Within r²SCAN, a crystalline MgMo electrode on a-Al$_{2}$O$_{3}$, interfacial oxygen 2 nm⁻² (remark: a learned potential made the glass) is found to have a work function of the metal surface exposed by separating the interface of 3.768 eV and an unrelaxed W$_{sep}$ of 2.617 J m-2.

Within r²SCAN, a largely disordered LuTi electrode on a-HfO$_{2}$ (remark: a learned potential made the glass) is found to have a work function of the metal surface exposed by separating the interface of 3.201 eV and an unrelaxed W$_{sep}$ of 4.635 J m-2.

a largely disordered Be$_{3}$Ti electrode on a-Al$_{2}$O$_{3}$, interfacial oxygen 7 nm⁻² was studied in r²SCAN (remark: a learned potential made the glass), where its work function of the metal surface exposed by separating the interface equals 3.950 eV.

crystalline Ta3ZrN4 on amorphous HfO2 was studied in r²SCAN (remark: a learned potential made the glass), where its work function of the metal surface exposed by separating the interface equals 4.631 eV and its unrelaxed W$_{sep}$ equals 1.248 J m-2.

crystalline TaTiN2 on amorphous HfO2 with 2 O/nm² between them was studied in r²SCAN (remark: a learned potential made the glass), where its work function of the metal surface exposed by separating the interface equals 4.516 eV and its unrelaxed W$_{sep}$ equals 3.652 J m-2.

Within r²SCAN, a largely disordered Pb$_{3}$Zr electrode on a-Al$_{2}$O$_{3}$, interfacial oxygen 4.5 nm⁻² (remark: a learned potential made the glass) is found to have a work function of the metal surface exposed by separating the interface of 4.373 eV.

Within r²SCAN, a crystalline IrNi electrode on a-HfSiO$_{4}$ (remark: a learned potential made the glass) is found to have a work function of the metal surface exposed by separating the interface of 5.325 eV and an unrelaxed W$_{sep}$ of 1.001 J m-2.

Within r²SCAN, a Ga electrode on a-ZrO$_{2}$ (remark: a learned potential made the glass) is found to have a work function of the metal surface exposed by separating the interface of 4.180 eV and an unrelaxed W$_{sep}$ of 0.840 J m-2.

a crystalline Ru$_{3}$Al electrode on a-HfSiO$_{4}$, interfacial oxygen 2 nm⁻² was studied in r²SCAN (remark: a learned potential made the glass), where its work function of the metal surface exposed by separating the interface equals 4.931 eV and its unrelaxed W$_{sep}$ equals 1.266 J m-2.

Within r²SCAN, a crystalline MoZr electrode on a-ZrO$_{2}$, interfacial oxygen 4.5 nm⁻² (remark: a learned potential made the glass) is found to have a work function of the metal surface exposed by separating the interface of 4.076 eV and an unrelaxed W$_{sep}$ of 3.834 J m-2.

a Mo$_{3}$Pb electrode on a-HfO$_{2}$ was studied in r²SCAN (remark: a learned potential made the glass), where its work function of the metal surface exposed by separating the interface equals 4.197 eV and its unrelaxed W$_{sep}$ equals 0.557 J m-2.

Within r²SCAN, crystalline HfNbC2 on amorphous HfO2 with 2 O/nm² between them (remark: a learned potential made the glass) is found to have a work function of the metal surface exposed by separating the interface of 5.520 eV and an unrelaxed W$_{sep}$ of 3.686 J m-2.

Within r²SCAN, a largely disordered AlZn electrode on a-Al$_{2}$O$_{3}$, interfacial oxygen 4.5 nm⁻² (remark: a learned potential made the glass) is found to have a work function of the metal surface exposed by separating the interface of 4.767 eV.

a largely disordered La electrode on a-HfO$_{2}$, interfacial oxygen 4.5 nm⁻² was studied in r²SCAN (remark: a learned potential made the glass), where its work function of the metal surface exposed by separating the interface equals 2.751 eV.

Within r²SCAN, Sr3Co on amorphous Al2O3 (remark: a learned potential made the glass) is found to have a work function of the metal surface exposed by separating the interface of 2.555 eV.

a crystalline TiWC$_{2}$ electrode on a-HfSiO$_{4}$, interfacial oxygen 7 nm⁻² was studied in r²SCAN (remark: a learned potential made the glass), where its work function of the metal surface exposed by separating the interface equals 5.281 eV.

Within r²SCAN, a crystalline Nb$_{3}$Pt electrode on a-ZrO$_{2}$, interfacial oxygen 7 nm⁻² (remark: a learned potential made the glass) is found to have a work function of the metal surface exposed by separating the interface of 4.545 eV and an unrelaxed W$_{sep}$ of 2.974 J m-2.

largely disordered Lu3W on amorphous ZrO2 was studied in r²SCAN (remark: a learned potential made the glass), where its work function of the metal surface exposed by separating the interface equals 3.139 eV and its unrelaxed W$_{sep}$ equals 5.623 J m-2.

crystalline AlTi on amorphous ZrO2 with 2 O/nm² between them was studied in r²SCAN (remark: a learned potential made the glass), where its work function of the metal surface exposed by separating the interface equals 4.099 eV and its unrelaxed W$_{sep}$ equals 3.187 J m-2.

a crystalline Nb$_{3}$HfN$_{4}$ electrode on a-ZrO$_{2}$ was studied in r²SCAN (remark: a learned potential made the glass), where its work function of the metal surface exposed by separating the interface equals 2.870 eV and its unrelaxed W$_{sep}$ equals 2.453 J m-2.

a crystalline WAlN$_{2}$ electrode on a-HfO$_{2}$, interfacial oxygen 4.5 nm⁻² was studied in r²SCAN (remark: a learned potential made the glass), where its work function of the metal surface exposed by separating the interface equals 5.776 eV.

Within r²SCAN, a crystalline Pt$_{3}$Ag electrode on a-ZrO$_{2}$, interfacial oxygen 2 nm⁻² (remark: a learned potential made the glass) is found to have a work function of the metal surface exposed by separating the interface of 6.016 eV and an unrelaxed W$_{sep}$ of 1.912 J m-2.

a crystalline TiZrN$_{2}$ electrode on a-HfO$_{2}$, interfacial oxygen 7 nm⁻² was studied in r²SCAN (remark: a learned potential made the glass), where its work function of the metal surface exposed by separating the interface equals 4.785 eV.

Within r²SCAN, crystalline WN on amorphous Al2O3 with 7 O/nm² between them (remark: a learned potential made the glass) is found to have a work function of the metal surface exposed by separating the interface of 6.393 eV.